DFT results

formula; symmetry; system; functional; result
intermetallic Fe5Ni6Ir; Immm, No. 71; 193Ir Mössbauer spectrum; r2SCAN; "quadrupole splitting (Ir) 0.48 mm/s; field gradient Vzz (Ir) 3.13 ×10²¹ V/m²; field gradient's asymmetry (Ir) 0.06"
intermetallic MnIr6In5; Cmmm, No. 65; -; r2SCAN; field gradient's asymmetry (Mn) 0.89
Yb on α-Ga2O3(11-20); -; -; r2SCAN; interface energy -7.60 J/m²
La2CrO6 (lanthanum chromium oxide); C2/c, No. 15; evaluated at temperature T = 300 K; r2SCAN; frequency below which heat is carried (50%) 66 cm-1